Computed values

compound & symmetry & system & functional & result & expt. \\
\hline
Ca4MgAu & F-43m & - & r2SCAN & formation energy -0.37 eV per atom & - \\
rock-salt HfN & Fm-3m & Co substituting for Hf, 1 in 16 & PBEsol & substitution energy 4.78 eV & - \\
U3As4 & I-43d & - & PBEsol & lattice constant a 8.366 Å & a = 8.507 Å (Th3P4 type) \\
monoclinic Ag3La2GaO6 & No. 12 & - & PBEsol & static dielectric constant 13.9 & - \\
W2SSe3 & Pmm2 & neutral S vacancy, 24-atom cell, from the pure elements & r2SCAN+rVV10 & formation energy 3.76 eV & - \\
(100) orthorhombic Hg3Zn2Te5 surface & No. 44 & 8.9 Å film & optB88-vdW & ionization energy 5.13 eV & - \\
D023 MgAg3 & I4/mmm & (100) surface, 6.1 Å film & PBEsol & surface energy 1.11 J/m² & - \\
cubic inverse perovskite Ca3GeO & - & substitutional arsenic impurity at the germanium site, 1 in 8 & MACE-MPA-0+D3(BJ) (machine-learned potential) & substitution energy -0.73 eV & - \\